First-principles data

Calculations on Cu2ZnSnSe4 (I-42m) (+2.4% biaxial strain in the (001) plane) with DFT (PBE) yield a strain energy per atom of 5.262 meV atom⁻¹ and an average of the two in-plane principal stresses (tension taken as positive) of 1.457 GPa.

With MACE-MPA-0 (machine-learned potential), we obtain for LuSc₂N₃ (Immm, orthorhombic) (ε_[001] = +0.8%, uniaxial) a strain energy per atom of 0.914 meV atom⁻¹ and a uniaxial stress σ (positive in tension) of 3.007 GPa.

Calculations on a 2D slab of PtAsF (uniaxial strain of +1.5% in the sheet plane, transverse to the shortest primitive vector) with DFT-LDA yield a strain energy per atom of 0.972 meV atom⁻¹ and a uniaxial stress as force per unit width (positive for tension) of 0.633 N/m.

Calculations on InGaPAs (P3m1) (+5.4% shear strain between [1-100] and [11-20]) with DFT-LDA yield a strain energy per atom of 7.530 meV atom⁻¹ and a shearing stress of 1.928 GPa.

With PBE+D3(BJ), we obtain for TiMo₃S₈ (P6̄m2, hexagonal) (ε_biax = -3% in the (0001) plane) a strain energy per atom of 28.16 meV atom⁻¹ and an average of the two in-plane principal stresses (tension taken as positive) of -8.785 GPa.

Calculations on Ba₂IrO₄ (I4/mmm, tetragonal) (uniaxially strained by +3% along [100], zero transverse strain) with MACE-MPA-0 (machine-learned potential) yield a strain energy per atom of 5.862 meV atom⁻¹ and a uniaxial stress σ (positive in tension) of 3.726 GPa.

Calculations on W₂TeO₉ (P4/mmm, tetragonal) (ε_biax = -2% in the (001) plane) with PET-OMAD-S (machine-learned potential) yield a strain energy per atom of 21.48 meV atom⁻¹ and an average of the two in-plane principal stresses (tension taken as positive) of -12.94 GPa.

With r²SCAN+D3(BJ), we obtain for In₈TeS₃Se₄ (P3m1, trigonal) (ε_[11̄00] = +1%, uniaxial) a strain energy per atom of 0.537 meV atom⁻¹ and a uniaxial stress σ (positive in tension) of 0.612 GPa.

Calculations on BaSrHf₂O₆ (P4/mmm, tetragonal) (ε_[001] = -2%, uniaxial) with SevenNet-l3i5 (machine-learned potential) yield a strain energy per atom of 5.678 meV atom⁻¹ and a uniaxial stress σ (positive in tension) of -6.446 GPa.

Calculations on S (Pbam, orthorhombic) (ε_[001] = +2%, uniaxial) with DFT-LDA (remark: doubtful) yield a strain energy per atom of 5.760 meV atom⁻¹.

With DFT (PBE), we obtain for RuIr₃O₈ (R3̄, rhombohedral) (ε_biax = +2% in the (112̄0) plane) a strain energy per atom of 12.28 meV atom⁻¹ and an average of the two in-plane principal stresses (tension taken as positive) of 9.937 GPa.

Calculations on Bi2Se3 (Pnma) (-4.5% biaxial strain in the (010) plane, other dimensions held) with DFT-LDA yield a strain energy per atom of 33.97 meV atom⁻¹ and an average of the two in-plane principal stresses (tension taken as positive) of -5.244 GPa.

Calculations on a 2D slab of ordered Zr₀.₅Ti₀.₅Te₂ (strained +3% along both in-plane axes) with PET-OMat-S (machine-learned potential) yield a strain energy per atom of 12.19 meV atom⁻¹ and a mean in-plane 2D stress (positive = tensile) of 1.417 N/m.

With r2SCAN meta-GGA, we obtain for HT-clinoenstatite MgSiO₃ ((001) plane strained biaxially by +3%, remaining dimensions unchanged) (remark: doubtful) a strain energy per atom of 13.60 meV atom⁻¹.

Calculations on LaPt5 (P6/mmm) (+1.6% uniaxial strain along [1-100]) with r2SCAN meta-GGA yield a strain energy per atom of 2.755 meV atom⁻¹ and a uniaxial stress σ (positive in tension) of 2.825 GPa.

With r2SCAN meta-GGA, we obtain for gamma-AgI (ε_biax = +3% in the (001) plane) a strain energy per atom of 2.562 meV atom⁻¹ and an average of the two in-plane principal stresses (tension taken as positive) of 0.377 GPa.

With PET-OMat-S (machine-learned potential), we obtain for Ag₃Cu₃N₂ (P4̄m2, tetragonal) (ε_[110] = -0.75%, uniaxial) a strain energy per atom of 0.117 meV atom⁻¹ and a uniaxial stress σ (positive in tension) of -0.300 GPa.

Calculations on ordered V₃Ge₀.₅Si₀.₅ (Pm3̄, cubic) (ε_[001] = +1%, uniaxial) with PET-OMat-S (machine-learned potential) yield a strain energy per atom of 0.493 meV atom⁻¹ and a uniaxial stress σ (positive in tension) of 1.277 GPa.

Calculations on GeSi₂N₄ (Pm, monoclinic) (uniaxially strained by +1.5% along [100], zero transverse strain) with PET-OMAD-S (machine-learned potential) yield a strain energy per atom of 2.714 meV atom⁻¹ and a uniaxial stress σ (positive in tension) of 5.158 GPa.

Calculations on Co₂PdNi₂ (R3̄m, rhombohedral) ((0001) plane strained biaxially by +2%, remaining dimensions unchanged) with SevenNet-l3i5 (machine-learned potential) yield a strain energy per atom of 12.51 meV atom⁻¹ and an average of the two in-plane principal stresses (tension taken as positive) of 7.993 GPa.

Calculations on cubic LaAlO₃ (ε_biax = -1.5% in the (001) plane) with PET-MAD-S 1.6 (machine-learned potential) yield a strain energy per atom of 6.030 meV atom⁻¹ and an average of the two in-plane principal stresses (tension taken as positive) of -6.187 GPa.

Calculations on a 2D slab of ordered W₀.₅Mo₀.₅S₂ (uniaxial strain of +3% in the sheet plane, transverse to the shortest primitive vector, no Poisson relaxation) with DFT (PBEsol) yield a strain energy per atom of 10.74 meV atom⁻¹ and a uniaxial stress as force per unit width (positive for tension) of 4.015 N/m.

Calculations on ordered Sn₀.₂₅Si₀.₇₅O₂ (P2/m, monoclinic) (ε_biax = +1.6% in the (001) plane) with MACE-MPA-0 (machine-learned potential) yield a strain energy per atom of 6.291 meV atom⁻¹ and an average of the two in-plane principal stresses (tension taken as positive) of 6.821 GPa.

Calculations on ordered Ge₀.₇₅Si₀.₂₅ (C2/m, monoclinic) (ε_biax = +1.6% in the (100) plane) with Tersoff (force field) yield a strain energy per atom of 6.517 meV atom⁻¹ and an average of the two in-plane principal stresses (tension taken as positive) of 2.903 GPa.

With DFT (PBE), we obtain for hydrophilite (CaCl₂) (ε_biax = -1.2% in the (010) plane) (remark: doubtful: the cell may not be fully relaxed) a strain energy per atom of 1.007 meV atom⁻¹ and an average of the two in-plane principal stresses (tension taken as positive) of -0.412 GPa.

With PET-MAD-S 1.6 (machine-learned potential), we obtain for Ir2PtPdSi4 (Pm) (-0.8% biaxial strain in the (001) plane) a strain energy per atom of 1.923 meV atom⁻¹ and an average of the two in-plane principal stresses (tension taken as positive) of -2.663 GPa.

With MACE-MPA-0 (machine-learned potential), we obtain for Re₂FeCu (Pmm2, orthorhombic) (ε_[001] = -2.4%, uniaxial) a strain energy per atom of 5.530 meV atom⁻¹ and a uniaxial stress σ (positive in tension) of -5.365 GPa.

Calculations on ordered HfS₀.₅Se₁.₅ (P3m1, trigonal) (ε_biax = +2% in the (0001) plane) with rev-vdW-DF2 yield a strain energy per atom of 8.747 meV atom⁻¹ and an average of the two in-plane principal stresses (tension taken as positive) of 2.771 GPa.

Calculations on ZrTiGeSi3 (C2) (-1% biaxial strain in the (001) plane) with PET-OMat-S (machine-learned potential) yield a strain energy per atom of 2.678 meV atom⁻¹ and an average of the two in-plane principal stresses (tension taken as positive) of -2.710 GPa.

Calculations on FeTaO₂Se₂ (P2/m, monoclinic) (ε_[001] = +0.75%, uniaxial) with PET-OMat-S (machine-learned potential) yield a strain energy per atom of 0.235 meV atom⁻¹ and a uniaxial stress σ (positive in tension) of 0.657 GPa.

With DFT (PBEsol), we obtain for vacancy-ordered double perovskite Cs₂SnI₆ (ε_[001] = -2%, uniaxial) a strain energy per atom of 0.379 meV atom⁻¹ and a uniaxial stress σ (positive in tension) of -0.156 GPa.

With PET-OMat-S (machine-learned potential), we obtain for Hf₂NbMoN₄ (P3m1, trigonal) (ε_biax = -1.6% in the (0001) plane) a strain energy per atom of 7.117 meV atom⁻¹ and an average of the two in-plane principal stresses (tension taken as positive) of -6.320 GPa.